CHCCHCC* dissociation into CCHCC* and CH* on Ru(0001) by RPBE//rev-vdW-DF2 (remark: not checked against measurements) => energy change of the surface reaction, each species adsorbed on its own 0.09 eV
Mo (110), bare, reaction MoCp2H2 → C10H11Mo* + H* (by C-H scission; MoCp2H2 = bis(cyclopentadienyl)dihydridomolybdenum) at a full inhibitor layer of bis(dimethylamino)dimethylsilane (bound by SiMe2(NMe2)2 → SiC6H17N2* + ½ H2; 2.0 per nm²), 1.54 nm² surface unit cell by r2SCAN+rVV10 (remark: not checked against measurements; the inhibitors move aside, over an unknown barrier) => E(adsorbed products) − E(separated reactants) -1.03 eV